Computed values

Task: estimate the r2SCAN+rVV10 result for tricarbonyl(trimethylenemethane)ruthenium adsorbed on a full inhibitor layer of pyridine (bound by pyridine → C5H4N* + ½ H2; 4.2 per nm²) on Pt(111) (clean surface) (1.67 nm² supercell) (remark: not checked against measurements).
Answer: molecular adsorption energy (negative if bound) -0.51 eV

Q: What does transition-state theory on r2SCAN+rVV10 give for MoCl5 adsorbed on a full inhibitor layer of 1,3-diisopropylimidazol-2-ylidene (bound by IiPr → C9H15N2* + ½ H2; 1.7 per nm²), less one molecule per cell, on TiN (100), bare (1.78 nm² supercell) (remark: not checked against measurements; its electronic state is in doubt; with estimated vibrations)?
A: The Arrhenius E_a for molecular desorption at 400 °C is 6.63 eV, the log10 of the pre-exponential for desorption of the adsorbed molecule without reaction, in s⁻¹, at 400 °C is 19.3, the log10(k_des/s⁻¹) for molecular desorption at 250 °C is -44.6, the log10(k_des/s⁻¹) for molecular desorption at 400 °C is -30.4 and the log10(k_des/s⁻¹) for molecular desorption at 550 °C is -21.3.

Task: estimate the transition-state theory on optB88-vdW//r2SCAN+rVV10 result for the reaction [C7H5O2]* + Ru(tmm)(CO)3 → [C7H5O2]Ru(tmm)(CO)2* + CO (Ru(tmm)(CO)3 = tricarbonyl(trimethylenemethane)ruthenium) at a full inhibitor layer of benzoic acid (bound by PhCOOH → C7H5O2* + ½ H2; 1.9 per nm²) on Ru(0001) (clean surface) (in-plane cell area 1.57 nm², pressure of the gas 10 Pa) (remark: not checked against measurements; an unconfirmed saddle; with estimated vibrations).
Answer: log k (base 10, k in s⁻¹) for the surface reaction from the adsorbed state at 250 °C -3.6

Task: estimate the optB88-vdW//r2SCAN+rVV10 result for the reaction Ru(tmm)(CO)3 → Ru(tmm)(CO)2* + CO (Ru(tmm)(CO)3 = tricarbonyl(trimethylenemethane)ruthenium) at a full inhibitor layer of pinacolborane (bound by HBpin + H* → BC6H12O2* + H2; 1.7 per nm²) on a-Si3N4 surface bearing 4.3 NH2 groups and 4.3 NH groups per nm² (1.16 nm² supercell) (remark: not checked against measurements; a spectator ligand has slipped on or left its metal; its edge-sharing tetrahedra may be unusually reactive; one patch of a glass that a learned potential made; the slab has a lower form).
Answer: reaction energy before product desorption, relative to the separated reactants 1.39 eV and overall reaction energy, separated reactants to separated products 1.68 eV

Q: What does r2SCAN+rVV10 give for the reaction MoO2Br* + H2 → MoHOBr(OH)* on amorphous HfO2 with 6.7 OH per nm², carrying the product of O-H* + MoO2Br2 → O-MoO2Br* + HBr (1.19 nm² cell) (remark: one patch of a glass that a learned potential made)?
A: The length of the new H-O bond in the product is 0.96 angstrom and the length of the new Mo-H bond in the product is 1.74 angstrom.

Q: What does r2SCAN+rVV10 give for the reaction O-H* + Ru(EtCp)(NC4H4) → O-Ru(EtCp)* + pyrrole (Ru(EtCp)(NC4H4) = (ethylcyclopentadienyl)(pyrrolyl)ruthenium) at a full inhibitor layer of (dimethylamino)trimethylsilane (bound by SiMe3(NMe2) + H* → SiC3H9* + C2H7N; 2.8 per nm²), less one molecule per cell, on amorphous SiO2 surface with an OH density of 4.1 nm⁻² (1.45 nm² supercell) (remark: not checked against measurements; from a constrained structure, not a true saddle; one patch of a glass that a learned potential made; the slab has a lower form; the top may be a constrained point on the way into the layer)?
A: The transition-state level, with the zero of energy at the separated reactants is 0.35 eV, the barrier height measured from the adsorbed state is 1.08 eV and the change in transition-state energy on inhibition, inhibited minus uninhibited, most favourable site on each surface is 0.80 eV.

Task: estimate the RPBE//r2SCAN+rVV10 result for the reaction C4H7O2* → C3H7* + CO2 at a full inhibitor layer of butanoic acid (bound by nPrCOOH → C4H7O2* + ½ H2; 6.1 per nm²) on Cu(111) (clean surface) (1.48 nm² supercell) (remark: r2SCAN+rVV10 missed its lab check on layers' densities and losses).
Answer: energy barrier to reaction 3.33 eV and reaction energy including product desorption 1.27 eV

Q: What does optB88-vdW//r2SCAN+rVV10 give for tetrakis(dimethylamido)hafnium adsorbed on a full inhibitor layer of (dimethylamino)trimethylsilane (bound by SiMe3(NMe2) → SiC3H9* + C2H6N*; 1.2 per nm²) on (2×1) oxygen-covered W(110) surface (½ ML in threefold sites) (1.70 nm² supercell) (remark: not checked against measurements)?
A: The molecular adsorption energy (negative if bound) is -1.08 eV.

Q: What does r2SCAN+rVV10 give for the reaction N-H* + MoCl5 → N-MoCl4* + HCl at a full inhibitor layer of butanethiol (bound by BuSH + NH2* → C4H9S* + NH3; 3.4 per nm²), less one molecule per cell, on Si(100)-2×1 fully covered by H–Si–Si–NH2 dimers with the same orientation along the row (1.18 nm² supercell) (remark: not checked against measurements)?
A: The reaction energy before product desorption, relative to the separated reactants is -0.32 eV and the overall reaction energy, separated reactants to separated products is 0.02 eV.

Task: estimate the transition-state theory on optB88-vdW//r2SCAN+rVV10 result for the reaction Ru(tmm)(CO)3 → Ru(tmm)(CO)2* + CO (Ru(tmm)(CO)3 = tricarbonyl(trimethylenemethane)ruthenium) at a full inhibitor layer of 3-hexyne (bound by hexyne + H* → C6H11*; 2.8 per nm²), less one molecule per cell, on wurtzite-type CoO(0001) surface with a bridging OH coverage of 5.7 nm⁻² (model of the native oxide of Co) (in-plane cell area 1.40 nm², pressure of the gas 10 Pa) (remark: not checked against measurements; an unconfirmed saddle; this method nearly closes the oxide's gap; with estimated vibrations).
Answer: k_B T² d ln k/dT for the reaction from the adsorbed state at 250 °C 1.47 eV, log k (base 10, k in s⁻¹) for the surface reaction from the adsorbed state at 250 °C -1.1, log10 of the reverse rate constant in s⁻¹ at 250 °C 8.9 and base-10 logarithm of the reactive sticking coefficient, 250 °C -12.0

Task: estimate the transition-state theory on r2SCAN+rVV10 result for dimethylbis(methylcyclopentadienyl)hafnium adsorbed on bare C54-TiSi2(001) (1.57 nm² cell, gas at 10 Pa) (remark: not checked against measurements; includes a rearrangement of the surface; the slab has a lower form).
Answer: log10 of the equilibrium fractional coverage by the intact molecule at 250 °C, ignoring reactions 0.0